First-principles data

compound	symmetry	theory	result
NiSbAs	Pmn21	r2SCAN	magnetic moment 0.00 μB per atom
LiFe3NiP12	R-3	PBEsol, Reuss's bound at 300 K	Reuss bulk modulus at 300 K by PBEsol 153.9 GPa
CuPt-ordered In2SbAs	R3m	PBEsol, Reuss's bound at 300 K	Reuss bulk modulus at 300 K by PBEsol 47 GPa
LiICl4	P-1	r²SCAN, of the electrons alone	birefringence 0.533; refractive index 1.947
CaIn3	Pm-3m	r2SCAN	volume 25.7 Å³ per atom
PdAg3	Pm-3m	isotropic Eliashberg theory in PBEsol	superconducting temperature by isotropic Eliashberg theory 0.0 K
Bi2CdS4	Fd-3m	r²SCAN+D4	magnetic moment 0.00 μB per atom
Ra2LuTaO6	Fm-3m	HSE06	calculated band gap 5.16 eV